Crystal & Theory & Remark & Result \\
\hline
amorphous Si0.93Mg0.07O1.93 & r2SCAN with HSE06's shift & a learned potential made the glass & calculated optical band gap (Tauc) 7.51 eV; refractive index at a wavelength of 633 nm 1.468 \\
amorphous Al0.76Lu0.16Y0.08Ox & r²SCAN & a learned potential made the glass & zero-frequency dielectric constant 10.7 \\